First-principles data

Task: estimate the HSE06 on r2SCAN geometries result for an O atom (bonded to 1 In and 3 Zn; 2.48 Å from the defect) at an O vacancy holding one H (charge -1; as H on metal; the missing O was bonded to 1 In and 3 Zn; nearest metals Zn at 1.9 Å, Zn at 2.0 Å, Zn at 2.1 Å, In at 2.1 Å and Zn at 3.0 Å) in amorphous InZnO_x (In/Zn = 1/3) (remark: such values missed their lab check; a learned potential made the glass; it may ionize in a larger cell; metals trap two of the electrons, and in HSE06 such forms are almost never as stable as charge +1).
Answer: oxygen-17 quadrupolar coupling C_Q 2.17 MHz

Q: What does r2SCAN+rVV10 give for OCH3 on the (101) face of low-cristobalite SiO2 bearing 4.9 single silanol groups per nm² (0.61 intact molecules per nm²)?
A: The Q_Bader(adsorbate), net is 0.03 e, the ΔE_vac on adsorption is -0.37 eV and the absolute Hirshfeld spin moment of the adsorbate is 0.98 Bohr magnetons.

Task: estimate the DFT (PBEsol) result for Cl diffusion along the bcc Mo Σ3[1-10](111) STGB (remark: the same calculation in r2SCAN missed its lab check).
Answer: barrier to chlorine migration by an interstitial or interstitialcy mechanism along [1-10] 1.53 eV and barrier to chlorine migration by an interstitial or interstitialcy mechanism along [11-2] 1.55 eV

Q: What does rev-vdW-DF2 give for Si on an outer site of N in free-standing monolayer MoSi2N4 (remark: depends on the cell's size; not checked against measurements)?
A: The formation energy when neutral (from diamond-structure Si and N2 gas) is 5.03 eV.

Q: What does one-shot HSE06 on r2SCAN+rVV10 orbitals and geometries give for a free-standing (111) film of 5 cation layers cut from polar orthorhombic (Pca21) Hf0.5Zr0.5O2 (polar axis c, Hf and Zr in alternate planes, 1×2 cell, with 3 × (OH⁻ added on the positive face and H⁺ added on the negative face) per 91 Å² cell) (remark: not checked against measurements; includes the effect of the field from its faces' net charge)?
A: The surface excess energy per unit area relative to the parent crystal and gaseous H2O at 0 K, averaged over both sides is 0.892 J/m^2, the energy measured from the monoclinic (P21/c) bulk and a reservoir of free H2O at 0 K is 318.8 meV per cation and the formation energy per pair of surface charges from the clean film and H2O (negative when energetically favoured) is -1.524 eV.

Q: What does B2GP-PLYP-D3(BJ)//ωB97X-D3(BJ) give for F atom loss from gaseous GeF3(NH2) to form GeF2(NH2) (remark: not checked against measurements)?
A: The bond cleavage energy at 0 K is 5.36 eV.

Task: estimate the HSE06 hybrid DFT result for an As substitutional on N in 2H-AlN (charge +2, spin 1, about Cs symmetry, nucleus: N with 4 Al at 1.84 to 1.90 Å, 3.28 Å from the atom with the most spin, mean of 2 alike).
Answer: ¹⁴N isotropic hyperfine coupling constant 2.29 MHz, ¹⁴N dipolar HFCC A_dip (A∥ = A_iso + 2A_dip) 1.49 MHz, ¹⁴N nuclear quadrupole coupling constant -0.23 MHz, EFG asymmetry parameter η 0.51, net unpaired spin inside the atomic Voronoi polyhedron 0.052 electrons and s contribution to the site's PAW-sphere spin magnetisation 0.002 electrons

Q: What does PBEsol on HSE06 geometries give for Re on Si's site in diamond cubic Si [Fd-3m] (charge +1, spin 1, about Td symmetry, nucleus: Si with 4 Si at 2.35 to 2.36 Å, 4.54 Å from the atom with the most spin, mean of 12 alike) (remark: another electronic state than HSE06's; not a gapped ground state in this method)?
A: The net unpaired spin inside the atomic Voronoi polyhedron is 0.007 electrons.

Task: estimate the ωB97M-V/C-PCM//B3LYP-D4 result for the aqueous cleavage of the Si-O bond of Si(C3H7)(OH)2-OSiH3 (a cluster model of a low-k film or a silane's monolayer) by water (associative route in pure H₂O, 3 explicit waters in addition to the reactants) (remark: this method missed its lab check).
Answer: Gibbs energy change ΔG for forming the prereaction complex from the separated reactants at 25 °C 13.5 kJ mol⁻¹, ΔG of the adduct intermediate with respect to the separate reactants at 25 °C 115.3 kJ mol⁻¹, Gibbs free energy of TS2 (Si–O bond cleavage with 2 H transfers) relative to the separated reactants at 25 °C 127.9 kJ mol⁻¹ and G(product complex) − G(separated reactants) at 25 °C 26.4 kJ mol⁻¹

Q: What does B3LYP-D4/C-PCM give for the Ge–Si oxidation reaction between HO2⁻ and the Ge(SiH3)(OH)2–SiH3 molecular cluster model of SiGe in aqueous solution (microsolvated by 2 additional H2O, c(etchant) = 1 mol/L, oxidation in multiple steps) (remark: this method missed its lab check; another path, with a much lower barrier, may be taken instead; ωB97M-V's barriers for Ge and SiGe are far above those from measured etch rates)?
A: The Gibbs energy change at 25 °C on going from the structure at the foot of the ωB97M-V barrier to the one at its top is 36.0 kJ mol⁻¹.

Q: What does HSE06 hybrid DFT give for Ir on Zr's site in monoclinic ZrO2 [P21/c] (in its lowest form at each charge) (remark: not checked against measurements)?
A: The (0/-) level relative to the valence band maximum is 2.61 eV, the pressure coefficient of the (0/-1) charge transition level with respect to the valence band edge is 10 meV/GPa and the d[E_C − ε(0/-1)]/dP is -14 meV/GPa.

Task: estimate the r2SCAN ΔSCF result for a Hf atom (bonded to 1 H at 1.95 Å and 5 O at 2.04 to 2.17 Å; bonded to the added H; 3.0 Å into the orthorhombic Hf0.5Zr0.5O2 from the electrode's outer plane that the polarization points towards) at interstitial H (2.5 Å into the orthorhombic Hf0.5Zr0.5O2 from the electrode's outer plane that the polarization points towards) in a stack of TiN(111)/orthorhombic Hf0.5Zr0.5O2/TiN(111) stack with 5.6 additional O atoms per nm² (remark: atoms' shifts narrowly missed their lab check; one small model of the interface; the oxide has a head-to-head domain wall; a final state screened by an electron from the metal, up to 1 eV under the poorly screened one; the oxide's binding energies are probably too high).
Answer: offset of the solid's Fermi-referenced Hf 4f binding energy from the vacuum-referenced Hf 4f ionization energy of gaseous HfF4 -8.56 eV

Q: What does rev-vdW-DF2 on r2SCAN+rVV10 geometries give for one Ta atom on free-standing single-layer 1H-MoS2 with a lone substitutional Re on one Mo position (remark: the same calculation in r2SCAN+rVV10 missed its lab check; a lower state that displaces an atom of the sheet isn't counted)?
A: The maximum binding energy over all sites, relative to the free atom (positive = bound) is 6.00 eV and the energy of the most strongly bound site measured from the adatom state on the pristine sheet is -2.83 eV.

Task: estimate the transition-state theory on RPBE with PBEsol's prefactor result for an Cu adatom at a close-packed step on Cu(100) with Co at alternate step-edge sites (remark: the same calculation in r2SCAN+rVV10 missed its lab check on barriers; the added element's arrangement is assumed).
Answer: hopping rate per path along the step edge, at its foot, at 25 °C 3.6e+07 s⁻¹, hopping rate per path along the step edge, at its foot, at 100 °C 3.7e+08 s⁻¹, hopping rate per path along the step edge, at its foot, at 250 °C 5.2e+09 s⁻¹ and hopping rate per path along the step edge, at its foot, at 400 °C 2.2e+10 s⁻¹

Q: What does transition-state theory on HSE06-D3(BJ)//r2SCAN+rVV10 give for (benzene)(1,3-cyclohexadiene)ruthenium adsorbed on a full inhibitor layer of acetylacetone (enol) (bound by Hacac + NH2* → C5H7O2* + NH3; 3.4 per nm²), less one molecule per cell, on amorphous Si3N4 surface with 4.3 NH2 nm⁻² and 4.3 NH nm⁻² (supercell area of 1.16 nm²) (remark: not checked against measurements; one patch of a glass that a learned potential made; the slab has a lower form; with estimated vibrations)?
A: The k_B T² d ln k_des/dT for molecular desorption at 250 °C is 0.53 eV, the log10 of the first-order rate constant for molecular desorption in s⁻¹ at 150 °C is 11.6 and the log10 of the first-order rate constant for molecular desorption in s⁻¹ at 250 °C is 12.8.

Task: estimate the ωB97X-D3(BJ) result for the gas-phase formation of MoO(OOH)Cl3 and HCl from MoOCl4 and H2O2 by protonolysis.
Answer: activation entropy ΔS‡ at 298 K and 1 bar for the singlet pathway from isolated reactants -165.4 J/(mol K) and ΔE_ZPE (singlet TS minus separated reactants) -8.0 kJ mol⁻¹